First-principles data

r2SCAN meta-GGA run on NbGe (P2_13) finished: rms atomic displacement of niobium per Cartesian direction at 0 K = 0.034 angstrom, rms atomic displacement of germanium per Cartesian direction at 0 K = 0.040 angstrom